Relaxed structures from a DFT study of Ga on Zn's site next to a vacancy of Zn in ZnO (P63mc)

They can include metastable forms and reference structures, such as a clean host or a free molecule. Learned potentials proposed many of the starting structures, and made any amorphous part.

A periodic cell (GaO150Zn148, charge -1), relaxed in r2SCAN:
299
Lattice="16.1778 0 0 -8.0889 14.0103 0 0 0 15.6339" pbc="T T T"
Zn 6.45 1.85 0.009
Zn 0.002 1.864 0.019
Zn 3.257 1.861 -0.001
Zn 9.696 1.862 0.005
Zn 12.944 1.867 0.006
Zn -1.616 4.676 0.002
Zn 1.617 4.673 0.008
Zn 4.851 4.664 0
Zn 8.085 4.672 0.001
Zn 11.324 4.682 0.005
Zn -3.241 7.51 0.009
Zn -0.007 7.478 0.004
Zn 3.233 7.473 0.003
Zn 6.475 7.477 0
Zn 9.712 7.499 0.009
Zn -4.855 10.288 0.044
Zn -1.632 10.282 0
Zn 1.609 10.277 0.004
Zn 4.85 10.273 0.008
Zn 8.105 10.258 -0.001
Ga -6.472 13.077 0.004
Zn -3.249 13.07 0.044
Zn -0.036 13.062 0.009
Zn 3.231 13.071 0.002
Zn 6.475 13.076 0.018
O -6.665 13.188 1.794
O -4.859 10.111 1.914
O -3.097 13.163 1.914
O 0 1.887 1.978
O 3.229 1.882 1.962
O 6.474 1.897 1.975
O 9.703 1.865 1.979
O 12.947 1.865 1.98
O -1.613 4.667 1.975
O 1.62 4.675 1.981
O 4.847 4.676 1.975
O 8.086 4.672 1.975
O 11.325 4.674 1.979
O -3.214 7.458 1.975
O 0.01 7.468 1.978
O 3.236 7.472 1.978
O 6.462 7.474 1.976
O 9.682 7.455 1.975
O -1.598 10.263 1.968
O 1.626 10.267 1.978
O 4.85 10.269 1.981
O 8.074 10.272 1.962
O 0.023 13.064 1.975
O 3.24 13.073 1.975
O 6.454 13.066 1.978
Zn 1.64 0.911 2.603
Zn 4.84 0.898 2.602
Zn 8.064 0.919 2.588
Zn 11.322 0.932 2.6
Zn 14.575 0.925 2.599
Zn 0.002 3.741 2.613
Zn 3.236 3.732 2.61
Zn 6.468 3.741 2.607
Zn 9.704 3.737 2.598
Zn 12.942 3.739 2.6
Zn -1.615 6.54 2.605
Zn 1.62 6.539 2.612
Zn 4.852 6.539 2.608
Zn 8.083 6.538 2.607
Zn 11.325 6.567 2.587
Zn -0.002 9.341 2.608
Zn 3.235 9.337 2.612
Zn 6.475 9.341 2.61
Zn -3.259 9.383 2.596
Zn 9.73 9.369 2.602
Zn -1.667 12.141 2.596
Zn 1.617 12.139 2.605
Zn 4.85 12.138 2.613
Zn 8.12 12.134 2.603
O 1.607 0.943 4.569
O 8.093 0.937 4.575
O 11.327 0.934 4.581
O 14.558 0.935 4.58
O 4.859 0.959 4.585
O 0 3.739 4.59
O 3.233 3.736 4.588
O 6.471 3.746 4.587
O 9.707 3.736 4.579
O 12.943 3.734 4.581
O -1.61 6.528 4.585
O 1.621 6.537 4.59
O 4.852 6.539 4.587
O 8.08 6.533 4.587
O 11.324 6.533 4.575
O -3.219 9.321 4.582
O 0.007 9.336 4.588
O 3.238 9.338 4.59
O 6.47 9.342 4.588
O 9.688 9.322 4.585
O -1.593 12.138 4.582
O 1.63 12.14 4.585
O 4.85 12.14 4.59
O 8.075 12.146 4.569
O -4.858 12.145 4.907
Zn -0.001 1.867 5.207
Zn 3.234 1.854 5.205
Zn 6.474 1.87 5.201
Zn 9.705 1.867 5.2
Zn 12.943 1.868 5.207
Zn -1.62 4.667 5.213
Zn 1.618 4.668 5.214
Zn 4.852 4.668 5.211
Zn 8.091 4.668 5.209
Zn 11.324 4.672 5.2
Zn -3.235 7.469 5.198
Zn -0.002 7.472 5.21
Zn 3.236 7.472 5.215
Zn 6.472 7.474 5.211
Zn 9.707 7.468 5.201
Zn -4.851 10.279 5.151
Zn -1.625 10.278 5.2
Zn 1.617 10.275 5.21
Zn 4.855 10.274 5.214
Zn 8.1 10.282 5.205
Zn -6.466 13.073 5.188
Zn -3.239 13.072 5.151
Zn 0.003 13.077 5.198
Zn 3.236 13.079 5.213
Zn 6.472 13.077 5.207
O -0.008 1.878 7.189
O 3.231 1.877 7.189
O 6.48 1.881 7.185
O 9.71 1.87 7.183
O 12.941 1.868 7.189
O -1.619 4.667 7.193
O 1.616 4.673 7.195
O 4.853 4.674 7.191
O 8.091 4.669 7.19
O 11.325 4.665 7.183
O -3.23 7.455 7.182
O 0.004 7.468 7.19
O 3.236 7.472 7.195
O 6.467 7.47 7.192
O 9.7 7.457 7.185
O -4.855 10.224 7.195
O -1.608 10.268 7.186
O 1.623 10.273 7.19
O 4.85 10.274 7.195
O 8.079 10.273 7.189
O -6.517 13.102 7.215
O -3.193 13.102 7.195
O 0.017 13.079 7.182
O 3.237 13.079 7.193
O 6.458 13.078 7.189
Zn -4.848 12.139 7.656
Zn 1.614 0.942 7.814
Zn 4.858 0.938 7.798
Zn 8.089 0.933 7.803
Zn 11.323 0.936 7.814
Zn 14.56 0.934 7.812
Zn -0.001 3.739 7.818
Zn 3.236 3.738 7.813
Zn 6.472 3.739 7.813
Zn 9.708 3.735 7.812
Zn 12.939 3.736 7.814
Zn -1.616 6.536 7.813
Zn 1.618 6.539 7.819
Zn 4.853 6.538 7.819
Zn 8.086 6.535 7.813
Zn 11.325 6.538 7.803
Zn -3.234 9.333 7.794
Zn 0.002 9.339 7.808
Zn 3.235 9.339 7.819
Zn 6.47 9.338 7.813
Zn 9.705 9.334 7.798
Zn -1.611 12.144 7.794
Zn 1.62 12.141 7.813
Zn 4.85 12.142 7.818
Zn 8.08 12.141 7.813
O -4.854 12.142 9.709
O 1.613 0.948 9.8
O 4.855 0.945 9.788
O 8.093 0.937 9.785
O 11.323 0.935 9.796
O 14.556 0.936 9.796
O -0.003 3.739 9.8
O 3.235 3.745 9.795
O 6.472 3.741 9.794
O 9.707 3.736 9.793
O 12.94 3.736 9.796
O -1.616 6.535 9.794
O 1.618 6.539 9.799
O 4.851 6.539 9.799
O 8.085 6.535 9.794
O 11.324 6.533 9.785
O -3.229 9.332 9.782
O 0.008 9.336 9.788
O 3.234 9.339 9.799
O 6.463 9.336 9.795
O 9.697 9.333 9.788
O -1.608 12.14 9.782
O 1.621 12.141 9.794
O 4.849 12.143 9.8
O 8.074 12.139 9.8
Zn -0.006 1.871 10.42
Zn 3.24 1.873 10.408
Zn 6.475 1.868 10.409
Zn 9.704 1.869 10.422
Zn 12.938 1.87 10.423
Zn -1.622 4.673 10.424
Zn 1.616 4.672 10.422
Zn 4.856 4.67 10.422
Zn 8.09 4.669 10.423
Zn 11.322 4.672 10.422
Zn -3.238 7.472 10.41
Zn -0.003 7.474 10.422
Zn 3.234 7.473 10.426
Zn 6.472 7.47 10.422
Zn 9.709 7.469 10.409
Zn -4.852 10.29 10.358
Zn -1.617 10.273 10.397
Zn 1.615 10.275 10.422
Zn 4.851 10.274 10.422
Zn 8.087 10.268 10.408
Zn -6.454 13.066 10.353
Zn -3.248 13.067 10.358
Zn -0.001 13.079 10.41
Zn 3.231 13.078 10.424
Zn 6.466 13.079 10.42
O -0.003 1.87 12.406
O 3.232 1.873 12.392
O 6.475 1.869 12.387
O 9.705 1.869 12.401
O 12.94 1.869 12.403
O -1.62 4.672 12.404
O 1.616 4.672 12.401
O 4.854 4.67 12.402
O 8.088 4.67 12.401
O 11.322 4.671 12.401
O -3.239 7.47 12.388
O -0.002 7.473 12.4
O 3.235 7.472 12.405
O 6.471 7.471 12.402
O 9.707 7.468 12.387
O -4.855 10.285 12.354
O -1.615 10.272 12.373
O 1.616 10.276 12.4
O 4.85 10.274 12.401
O 8.082 10.274 12.392
O -6.473 13.077 12.354
O -3.246 13.072 12.354
O -0.001 13.08 12.388
O 3.233 13.077 12.404
O 6.468 13.078 12.406
Zn 1.621 0.929 12.972
Zn 4.858 0.924 12.998
Zn 8.084 0.932 13.032
Zn 11.319 0.935 13.033
Zn 14.555 0.937 13.031
Zn -0.002 3.742 13.028
Zn 3.236 3.738 13.025
Zn 6.472 3.73 13.03
Zn 9.705 3.737 13.034
Zn 12.938 3.739 13.033
Zn -1.625 6.546 13.03
Zn 1.613 6.542 13.03
Zn 4.854 6.538 13.031
Zn 8.094 6.54 13.03
Zn 11.324 6.543 13.032
Zn -3.24 9.348 12.997
Zn -0.008 9.345 13.027
Zn 3.23 9.342 13.03
Zn 6.469 9.338 13.025
Zn 9.718 9.341 12.998
Zn -4.854 12.142 12.973
Zn -1.627 12.142 12.997
Zn 1.607 12.144 13.03
Zn 4.847 12.141 13.028
Zn 8.095 12.142 12.972
O 1.621 0.843 14.987
O 4.839 0.93 14.961
O 8.08 0.927 15.005
O 11.326 0.932 15.009
O 14.571 0.927 15.008
O 0.007 3.72 15.006
O 3.224 3.724 15.002
O 6.467 3.73 15.004
O 9.708 3.735 15.009
O 12.944 3.735 15.009
O -1.624 6.543 15.005
O 1.615 6.538 15.007
O 4.853 6.538 15.008
O 8.091 6.544 15.004
O 11.325 6.549 15.005
O -0.003 9.342 15.001
O 3.234 9.343 15.007
O -3.243 9.364 14.962
O 6.475 9.356 15.002
O 9.703 9.354 14.961
O -1.643 12.136 14.962
O 1.611 12.145 15.005
O 4.87 12.143 15.006
O -4.956 12.201 14.981
O 8.169 12.184 14.987

A periodic cell (GaO150Zn148, charge +1, net moment 2 μB), relaxed in HSEsol:
299
Lattice="16.0773 0 0 -8.0386 13.9233 0 0 0 15.5023" pbc="T T T"
Zn 0.003 1.848 0.005
Zn 3.211 1.848 0.005
Zn 6.439 1.862 0.007
Zn 12.852 1.862 0.007
Zn -1.615 4.642 0.011
Zn 1.607 4.645 0.03
Zn 4.829 4.642 0.011
Zn 0 7.423 0.001
Zn 3.215 7.423 0.001
Zn -1.603 10.205 0.001
Zn 4.817 10.205 0.001
Zn -3.206 13.001 0.01
Zn 6.42 13.001 0.01
O -6.432 12.963 1.871
O -0.018 1.86 1.983
O 3.232 1.86 1.983
O 6.435 1.856 1.965
O 9.646 1.855 1.958
O 12.857 1.856 1.965
O -1.61 4.642 1.968
O 1.607 4.639 1.982
O 4.824 4.642 1.968
O 8.038 4.641 1.959
O 11.253 4.641 1.959
O -3.217 7.426 1.957
O -0.001 7.424 1.962
O 3.215 7.424 1.962
O 6.431 7.426 1.957
O 9.646 7.425 1.955
O -4.825 10.208 1.953
O -1.609 10.21 1.962
O 1.607 10.209 1.961
O 4.823 10.21 1.962
O 8.039 10.208 1.953
O -3.22 12.994 1.963
O -0.002 12.993 1.957
O 3.216 12.993 1.957
O 6.434 12.994 1.963
Zn 1.607 0.94 2.546
Zn 4.834 0.93 2.595
Zn 8.043 0.925 2.584
Zn 11.249 0.925 2.584
Zn 14.458 0.93 2.595
Zn -0.007 3.715 2.597
Zn 3.221 3.715 2.597
Zn 6.435 3.713 2.586
Zn 9.646 3.712 2.58
Zn 12.857 3.713 2.586
Zn -1.61 6.5 2.585
Zn 1.607 6.502 2.59
Zn 4.824 6.5 2.585
Zn 8.039 6.497 2.58
Zn 11.253 6.497 2.58
Zn -3.214 9.278 2.582
Zn 0 9.281 2.583
Zn 3.214 9.281 2.583
Zn 6.428 9.278 2.582
Zn 9.646 9.274 2.582
Zn -4.809 12.05 2.585
Zn 8.023 12.05 2.585
Zn -1.603 12.064 2.584
Zn 1.607 12.065 2.579
Zn 4.817 12.064 2.584
O 1.607 0.916 4.516
O 8.039 0.925 4.547
O 11.252 0.925 4.547
O 6.432 3.712 4.549
O 9.646 3.712 4.544
O 12.859 3.712 4.549
O -1.611 6.499 4.548
O 4.825 6.499 4.548
O 8.039 6.499 4.544
O 11.252 6.499 4.544
O -3.219 9.284 4.544
O -0.002 9.282 4.546
O 3.216 9.282 4.546
O 6.433 9.284 4.544
O 9.646 9.284 4.541
O -4.828 12.066 4.532
O -1.609 12.064 4.545
O 1.607 12.066 4.543
O 4.823 12.064 4.545
O 8.042 12.066 4.532
O 4.827 0.923 4.556
O 14.465 0.923 4.556
O -0.002 3.713 4.56
O 3.216 3.713 4.56
O 1.607 6.5 4.552
Zn 0.002 1.85 5.153
Zn 3.212 1.85 5.153
Zn 6.436 1.857 5.167
Zn 9.646 1.856 5.164
Zn 12.856 1.857 5.167
Zn -1.614 4.644 5.167
Zn 1.607 4.645 5.166
Zn 4.828 4.644 5.167
Zn 8.04 4.643 5.164
Zn 11.251 4.643 5.164
Zn -3.219 7.428 5.166
Zn -0.003 7.427 5.167
Zn 3.217 7.427 5.167
Zn 6.433 7.428 5.166
Zn 9.646 7.427 5.166
Zn -4.826 10.208 5.168
Zn -1.609 10.208 5.167
Zn 1.607 10.21 5.163
Zn 4.823 10.208 5.167
Zn 8.04 10.208 5.168
Zn -6.432 12.992 5.161
Zn -3.216 12.988 5.165
Zn 0 12.992 5.165
Zn 3.214 12.992 5.165
Zn 6.43 12.988 5.165
O -0.003 1.853 7.126
O 3.217 1.853 7.126
O 6.434 1.857 7.133
O 9.646 1.857 7.13
O 12.857 1.857 7.133
O -1.613 4.643 7.134
O 1.607 4.643 7.134
O 4.827 4.643 7.134
O 8.039 4.644 7.13
O 11.252 4.644 7.13
O -3.218 7.429 7.131
O -0.002 7.426 7.132
O 3.216 7.425 7.132
O 6.432 7.429 7.131
O 9.646 7.432 7.131
O -4.826 10.212 7.129
O -1.611 10.209 7.131
O 1.607 10.209 7.128
O 4.825 10.209 7.131
O 8.041 10.212 7.129
O -6.432 12.987 7.117
O -3.218 12.988 7.127
O -0.001 12.993 7.131
O 3.216 12.993 7.131
O 6.432 12.988 7.127
Zn 1.607 0.916 7.711
Zn 4.831 0.92 7.731
Zn 8.042 0.925 7.746
Zn 11.25 0.925 7.746
Zn 14.461 0.92 7.731
Zn -0.004 3.716 7.728
Zn 3.218 3.716 7.728
Zn 6.436 3.714 7.746
Zn 9.646 3.714 7.744
Zn 12.856 3.714 7.746
Zn -1.612 6.502 7.747
Zn 1.607 6.503 7.745
Zn 4.826 6.502 7.747
Zn 8.04 6.5 7.746
Zn 11.251 6.5 7.746
Zn -0.001 9.283 7.745
Zn 3.215 9.283 7.745
Zn -1.608 12.064 7.749
Zn 1.607 12.065 7.746
Zn 4.822 12.064 7.749
Zn -3.22 9.285 7.751
Zn 6.434 9.285 7.751
Zn 9.646 9.286 7.758
Zn -4.826 12.064 7.754
Zn 8.04 12.064 7.754
O 1.607 0.928 9.687
O 4.825 0.921 9.707
O 8.039 0.925 9.714
O 11.252 0.925 9.714
O 14.466 0.921 9.707
O 0.001 3.711 9.707
O 3.213 3.711 9.707
O 6.43 3.711 9.716
O 9.646 3.713 9.712
O 12.861 3.711 9.716
O -1.61 6.498 9.715
O 1.607 6.498 9.714
O 4.825 6.498 9.715
O 8.04 6.5 9.713
O 11.252 6.5 9.713
O -3.223 9.288 9.718
O -0.001 9.281 9.711
O 3.215 9.281 9.711
O 6.437 9.287 9.718
O 9.646 9.293 9.725
O -4.824 12.076 9.711
O -1.607 12.066 9.716
O 1.607 12.065 9.713
O 4.822 12.066 9.716
O 8.038 12.076 9.711
Zn 0.01 1.843 10.239
Zn 3.204 1.843 10.239
Zn 6.435 1.854 10.319
Zn 9.646 1.858 10.324
Zn 12.856 1.854 10.319
Zn -1.611 4.644 10.318
Zn 1.607 4.647 10.315
Zn 4.826 4.644 10.318
Zn 8.041 4.644 10.325
Zn 11.251 4.644 10.325
Zn -3.22 7.431 10.327
Zn -0.002 7.428 10.326
Zn 3.217 7.428 10.326
Zn 6.435 7.431 10.327
Zn 9.646 7.432 10.328
Zn -4.826 10.225 10.345
Zn -1.608 10.207 10.326
Zn 1.607 10.208 10.327
Zn 4.823 10.207 10.326
Zn 8.04 10.225 10.345
Zn -3.216 12.985 10.33
Zn 0.001 12.991 10.329
Zn 3.213 12.991 10.329
Zn 6.43 12.985 10.33
Zn -6.432 13.003 10.384
O -0.215 1.982 12.205
O 3.43 1.982 12.205
O 6.433 1.856 12.293
O 9.646 1.86 12.293
O 12.859 1.856 12.293
O -1.608 4.635 12.294
O 1.607 4.645 12.292
O 4.822 4.635 12.294
O 8.038 4.643 12.294
O 11.254 4.643 12.294
O -3.217 7.423 12.295
O -0.003 7.419 12.294
O 3.217 7.419 12.294
O 6.431 7.423 12.295
O 9.646 7.434 12.296
O -4.812 10.219 12.317
O -1.602 10.2 12.294
O 1.607 10.205 12.295
O 4.817 10.2 12.294
O 8.026 10.219 12.317
O -6.432 12.946 12.283
O -3.208 12.981 12.308
O -0.001 12.993 12.298
O 3.215 12.993 12.298
O 6.422 12.981 12.308
Zn 4.889 0.875 12.944
Zn 8.05 0.923 12.913
Zn 11.241 0.923 12.913
Zn 14.403 0.875 12.944
Zn 6.442 3.716 12.916
Zn 9.646 3.717 12.913
Zn 12.85 3.716 12.916
Zn -1.615 6.506 12.915
Zn 1.607 6.517 12.917
Zn 4.829 6.506 12.915
Zn 8.043 6.501 12.911
Zn 11.249 6.501 12.911
Zn -3.213 9.281 12.911
Zn 0.003 9.277 12.913
Zn 3.211 9.277 12.913
Zn 6.427 9.281 12.911
Zn 9.646 9.295 12.902
Zn -1.596 12.046 12.913
Zn 4.81 12.046 12.913
Zn -4.857 12.102 12.886
Zn 1.607 12.06 12.912
Zn 8.072 12.102 12.886
Zn 0.005 3.794 12.959
Zn 3.209 3.794 12.959
O 4.824 0.927 14.884
O 8.036 0.925 14.876
O 11.256 0.925 14.876
O 14.468 0.927 14.884
O 0.005 3.705 14.893
O 3.209 3.705 14.893
O 6.428 3.712 14.878
O 9.646 3.712 14.877
O 12.864 3.712 14.878
O -1.608 6.493 14.878
O 1.607 6.488 14.88
O 4.822 6.493 14.878
O 8.036 6.5 14.876
O 11.255 6.5 14.876
O -3.221 9.295 14.88
O -0.001 9.278 14.879
O 3.215 9.278 14.879
O 6.435 9.295 14.88
O 9.646 9.289 14.874
O -4.907 12.117 14.924
O -1.625 12.065 14.881
O 1.607 12.064 14.878
O 4.839 12.065 14.881
O 8.121 12.117 14.924
O 1.607 0.861 15.105
Zn 9.646 1.855 15.498
Zn 8.04 4.644 15.498
Zn 11.252 4.644 15.498
Zn -3.216 7.428 15.497
Zn 6.43 7.428 15.497
Zn 9.646 7.425 15.493
Zn -4.827 10.196 15.498
Zn 1.607 10.207 15.5
Zn 8.042 10.196 15.498
Ga -6.432 13.025 15.486
Zn -0.002 12.991 15.496
Zn 3.216 12.991 15.496

A periodic cell (GaO150Zn148, net moment 1 μB), relaxed in HSEsol:
299
Lattice="16.0773 0 0 -8.0386 13.9233 0 0 0 15.5023" pbc="T T T"
Zn 12.854 1.849 0.004
Zn -0.003 1.852 0.004
Zn -1.608 4.639 0.002
Zn -3.213 7.429 0
Zn 0.001 7.43 -0.001
Zn 6.428 7.428 -0.001
Zn 9.645 7.428 0
Zn 1.606 10.219 -0.001
Zn 4.82 10.217 0.005
Zn 8.037 10.213 0
Zn -6.43 12.995 -0.001
Zn 3.211 12.999 0.003
Zn 6.426 12.996 0.011
O 6.432 1.86 1.928
O 9.644 1.852 1.92
O 8.037 4.637 1.95
O 0.007 12.993 1.934
O -0.005 1.852 1.967
O 3.217 1.853 1.958
O 12.856 1.859 1.956
O -1.609 4.642 1.968
O 1.607 4.642 1.961
O 4.821 4.642 1.959
O 11.255 4.636 1.958
O -3.216 7.426 1.966
O -0.001 7.428 1.964
O 3.215 7.428 1.963
O 6.43 7.427 1.967
O 9.645 7.424 1.968
O -4.824 10.212 1.962
O -1.607 10.215 1.96
O 1.607 10.212 1.963
O 4.821 10.218 1.969
O 8.037 10.212 1.966
O -6.432 12.993 1.963
O -3.211 12.997 1.959
O 3.207 12.997 1.954
O 6.422 12.997 1.976
Zn 9.642 3.674 2.496
Zn 1.61 0.928 2.579
Zn 4.842 0.933 2.584
Zn 8.05 0.931 2.623
Zn 11.227 0.936 2.64
Zn 14.453 0.934 2.596
Zn 0.002 3.709 2.577
Zn 3.216 3.707 2.575
Zn 6.425 3.696 2.568
Zn 12.865 3.702 2.579
Zn -1.606 6.499 2.581
Zn 1.608 6.498 2.578
Zn 4.82 6.495 2.579
Zn 8.035 6.491 2.571
Zn 11.255 6.495 2.57
Zn -3.212 9.29 2.578
Zn -0.001 9.288 2.579
Zn 3.213 9.286 2.58
Zn 6.427 9.287 2.58
Zn 9.647 9.286 2.579
Zn -4.816 12.073 2.58
Zn -1.592 12.082 2.587
Zn 1.601 12.076 2.585
Zn 4.803 12.081 2.6
Zn 8.035 12.071 2.582
O 1.606 0.926 4.545
O 4.791 0.934 4.544
O 7.911 0.877 4.498
O 11.367 0.886 4.524
O 0.01 3.716 4.545
O 3.205 3.715 4.541
O 6.407 3.719 4.537
O 9.645 3.969 4.451
O -1.609 6.496 4.549
O 1.607 6.498 4.545
O 4.822 6.496 4.546
O 8.039 6.49 4.546
O 11.252 6.492 4.545
O -3.221 9.275 4.544
O -0.001 9.274 4.546
O 3.214 9.272 4.547
O 6.433 9.276 4.548
O 9.645 9.278 4.547
O -1.611 12.045 4.546
O -4.823 12.066 4.545
O 8.035 12.067 4.549
O 14.494 0.939 4.565
O 12.885 3.715 4.557
O 1.61 12.051 4.556
O 4.815 12.051 4.569
Zn 12.845 1.845 5.137
Zn -3.2 13.003 5.146
Zn 0.013 13.042 5.142
Zn 3.187 13.041 5.124
Zn 6.418 13 5.148
Zn 6.446 1.842 5.154
Zn 0.014 1.862 5.164
Zn 3.209 1.858 5.164
Zn -1.584 4.644 5.165
Zn 1.611 4.646 5.165
Zn 4.804 4.638 5.163
Zn 7.952 4.654 5.193
Zn 11.331 4.66 5.193
Zn -3.21 7.431 5.163
Zn 0.002 7.425 5.163
Zn 3.214 7.422 5.163
Zn 6.423 7.427 5.163
Zn 9.644 7.429 5.164
Zn -4.822 10.215 5.16
Zn -1.607 10.209 5.16
Zn 1.606 10.206 5.158
Zn 4.818 10.202 5.16
Zn 8.038 10.213 5.16
Zn -6.429 12.995 5.157
O -0.012 1.861 7.136
O 3.207 1.86 7.133
O 6.428 1.864 7.134
O -1.615 4.627 7.134
O 1.606 4.643 7.132
O 4.822 4.643 7.13
O 8.042 4.635 7.135
O 11.26 4.643 7.134
O -3.217 7.419 7.128
O 0 7.422 7.131
O 3.216 7.424 7.13
O 6.432 7.424 7.128
O 9.644 7.422 7.128
O -4.826 10.206 7.127
O -1.608 10.201 7.128
O 1.618 10.218 7.131
O 4.816 10.217 7.132
O 8.035 10.207 7.128
O -6.435 12.996 7.126
O -3.219 12.995 7.12
O 0.001 12.986 7.125
O 6.427 12.996 7.124
O 12.79 1.811 7.179
O 3.219 13.089 7.172
O 9.722 1.832 7.392
Zn 1.606 0.927 7.746
Zn 4.823 0.927 7.734
Zn 8.048 0.932 7.689
Ga 11.24 0.939 7.729
Zn 14.486 0.914 7.749
Zn 9.648 3.712 7.749
Zn -1.607 6.495 7.748
Zn -3.216 9.281 7.746
Zn 0.002 9.283 7.742
Zn 6.428 9.281 7.747
Zn 9.644 9.283 7.747
Zn -4.822 12.068 7.738
Zn -1.61 12.067 7.728
Zn 1.588 12.066 7.739
Zn 4.836 12.061 7.741
Zn 8.04 12.064 7.741
Zn 0.007 3.716 7.757
Zn 3.215 3.713 7.75
Zn 6.423 3.706 7.757
Zn 12.861 3.723 7.764
Zn 1.609 6.498 7.752
Zn 4.823 6.497 7.751
Zn 8.038 6.499 7.756
Zn 11.252 6.507 7.758
Zn 3.215 9.276 7.751
O 11.295 0.906 9.621
O 1.604 0.926 9.711
O 4.816 0.926 9.703
O 8.026 0.916 9.699
O 14.475 0.924 9.708
O -0.001 3.712 9.719
O 3.213 3.714 9.714
O 6.43 3.718 9.718
O 9.652 3.738 9.731
O 12.861 3.71 9.718
O -1.609 6.495 9.713
O 1.607 6.497 9.716
O 4.823 6.5 9.715
O 8.038 6.502 9.717
O 11.257 6.502 9.718
O -3.218 9.279 9.711
O 0.002 9.28 9.708
O 3.217 9.281 9.715
O 6.431 9.282 9.711
O 9.645 9.28 9.712
O -4.827 12.063 9.705
O -1.613 12.058 9.698
O 1.614 12.066 9.701
O 4.83 12.063 9.702
O 8.039 12.064 9.707
Zn 6.429 1.849 10.312
Zn 0.006 1.856 10.337
Zn 3.215 1.854 10.327
Zn 9.633 1.858 10.259
Zn 12.885 1.859 10.337
Zn -1.604 4.644 10.34
Zn 1.609 4.642 10.337
Zn 4.82 4.642 10.334
Zn 8.036 4.645 10.339
Zn 11.257 4.65 10.347
Zn -3.212 7.429 10.338
Zn -0.001 7.427 10.333
Zn 3.215 7.425 10.337
Zn 6.429 7.427 10.337
Zn 9.646 7.427 10.338
Zn -4.823 10.211 10.33
Zn -1.609 10.209 10.325
Zn 1.606 10.208 10.329
Zn 4.825 10.206 10.334
Zn 8.039 10.209 10.333
Zn -6.429 12.992 10.33
Zn -3.216 12.993 10.318
Zn -0.008 12.992 10.31
Zn 3.221 12.97 10.327
Zn 6.437 12.989 10.334
O 9.66 1.85 12.236
O -0.003 1.855 12.299
O 3.212 1.856 12.292
O 6.429 1.857 12.28
O 12.862 1.852 12.284
O -1.607 4.64 12.301
O 1.606 4.641 12.301
O 4.819 4.643 12.297
O 8.038 4.642 12.303
O 11.26 4.642 12.308
O -3.215 7.425 12.302
O -0.001 7.426 12.297
O 3.215 7.427 12.3
O 6.43 7.428 12.301
O 9.647 7.426 12.302
O -4.824 10.21 12.295
O -1.607 10.208 12.29
O 1.609 10.209 12.291
O 4.823 10.213 12.296
O 8.037 10.211 12.298
O -6.433 12.994 12.295
O -3.217 12.992 12.283
O 0.002 12.987 12.276
O 3.219 12.997 12.275
O 6.43 12.994 12.294
Zn 1.608 0.926 12.917
Zn 4.824 0.925 12.903
Zn 8.045 0.928 12.872
Zn 11.249 0.927 12.902
Zn 14.47 0.924 12.922
Zn 0.001 3.71 12.922
Zn 3.215 3.71 12.916
Zn 6.427 3.708 12.906
Zn 9.647 3.699 12.894
Zn 12.865 3.708 12.92
Zn -1.607 6.497 12.921
Zn 1.607 6.498 12.919
Zn 4.822 6.497 12.919
Zn 8.038 6.498 12.92
Zn 11.255 6.5 12.923
Zn -3.214 9.285 12.916
Zn 0 9.285 12.915
Zn 3.215 9.284 12.919
Zn 6.429 9.285 12.921
Zn 9.646 9.285 12.918
Zn -4.821 12.069 12.913
Zn -1.607 12.068 12.905
Zn 1.607 12.068 12.906
Zn 4.823 12.068 12.92
Zn 8.038 12.068 12.921
O 8.04 0.926 14.834
O 1.605 0.928 14.881
O 4.821 0.925 14.865
O 11.257 0.924 14.856
O 14.467 0.926 14.881
O -0.001 3.71 14.885
O 3.214 3.711 14.879
O 6.428 3.713 14.869
O 9.647 3.708 14.864
O 12.865 3.708 14.88
O -1.608 6.496 14.886
O 1.607 6.498 14.883
O 4.822 6.498 14.883
O 8.038 6.5 14.885
O 11.254 6.498 14.889
O -3.214 9.284 14.881
O 0.001 9.284 14.879
O 3.215 9.285 14.883
O 6.428 9.285 14.886
O 9.645 9.284 14.884
O -4.823 12.068 14.878
O -1.609 12.068 14.866
O 1.611 12.068 14.864
O 4.822 12.07 14.879
O 8.034 12.07 14.885
Zn 6.438 1.848 15.48
Zn 9.642 1.84 15.47
Zn 3.22 1.852 15.498
Zn 1.609 4.64 15.499
Zn 4.823 4.637 15.497
Zn 8.035 4.636 15.479
Zn 11.255 4.636 15.486
Zn 3.214 7.428 15.5
Zn -4.822 10.214 15.499
Zn -1.606 10.218 15.499
Zn -3.211 12.997 15.499
Zn 0.002 13.001 15.485
